C10H22Cl2N2O4 (space group P-1) by r2SCAN+rVV10 -> magnitude of CQ(Cl) 68.1 MHz, highest ν_NQR(Cl) 34.0 MHz
Rb2NaHgF6 (space group I4/mmm) by DFT (r2SCAN) -> magnitude of CQ(Na) 2.68 MHz, highest ν_NQR(Na) 1.34 MHz
La2Cu4GaSn3 (space group P-4m2, tetragonal) by DFT (r2SCAN) -> magnitude of CQ(Ga) 30.4 MHz, highest ν_NQR(Ga) 15.2 MHz
GeNbTe (space group P4/nmm) by r2SCAN+rVV10 -> magnitude of CQ(Nb) 19.5 MHz, highest ν_NQR(Nb) 3.25 MHz, electric field gradient Vzz at Te -5.71 ×10²¹ V/m², EFG asymmetry parameter η at the Te site 0.00
Cs2CdHfS4 (space group Fddd, orthorhombic) by r2SCAN+rVV10 -> magnitude of CQ(S) 11.8 MHz, highest ν_NQR(S) 5.91 MHz
ZrNi2Pt (space group P4/mmm, tetragonal) by DFT (r2SCAN) -> magnitude of CQ(Ni) 11.2 MHz, highest ν_NQR(Ni) 6.42 MHz
CuBeAsO4 (space group I-4, tetragonal) by DFT (r2SCAN) -> magnitude of CQ(Be) 0.064 MHz, highest ν_NQR(Be) 0.032 MHz, electric field gradient Vzz at As 0.53 ×10²¹ V/m², EFG asymmetry parameter η at the As site 0.00, magnitude of CQ(As) 3.96 MHz, highest ν_NQR(As) 1.98 MHz
Sr2MgGa4Sn3 (space group P-4m2) by DFT (r2SCAN) -> magnitude of CQ(Mg) 3.87 MHz, highest ν_NQR(Mg) 1.16 MHz
Sc2Ni4GaGe3 (space group P-4m2, tetragonal) by DFT (r2SCAN) -> magnitude of CQ(Ga) 19.1 MHz, highest ν_NQR(Ga) 9.55 MHz
Hf2ZrNi2 (space group P4/mbm, tetragonal) by DFT (r2SCAN) -> magnitude of CQ(Zr) 32.7 MHz, highest ν_NQR(Zr) 9.81 MHz, electric field gradient Vzz at Ni -3.92 ×10²¹ V/m², EFG asymmetry parameter η at the Ni site 0.99, magnitude of CQ(Ni) 15.4 MHz, highest ν_NQR(Ni) 8.85 MHz
Sc5Mg2Ni2Cu (space group P4/mbm, tetragonal) by DFT (r2SCAN) -> magnitude of CQ(Ni) 18.9 MHz, highest ν_NQR(Ni) 10.8 MHz, electric field gradient Vzz at Cu 0.78 ×10²¹ V/m², EFG asymmetry parameter η at the Cu site 0.00, magnitude of CQ(Cu) 4.14 MHz, highest ν_NQR(Cu) 2.07 MHz
AlVWO6 (space group P-31c, trigonal) by r2SCAN+U -> magnitude of CQ(O) 2.04 MHz, highest ν_NQR(O) 0.559 MHz
Au14GeSb (space group Amm2, orthorhombic) by DFT (r2SCAN) -> magnitude of CQ(Sb) 99.4 MHz, highest ν_NQR(Sb) 29.1 MHz
BaSrPdF6 (space group Aea2) by DFT (r2SCAN) -> magnitude of CQ(Sr) 30.4 MHz, highest ν_NQR(Sr) 5.05 MHz
CrAlSi (space group Fdd2, orthorhombic) by DFT (r2SCAN) -> magnitude of CQ(Al) 7.04 MHz, highest ν_NQR(Al) 2.11 MHz, electric field gradient Vzz at Si -2.12 ×10²¹ V/m², EFG asymmetry parameter η at the Si site 0.33
NbV2O7 (space group Pa-3, cubic) by r2SCAN+U -> magnitude of CQ(V) 1.87 MHz, highest ν_NQR(V) 0.401 MHz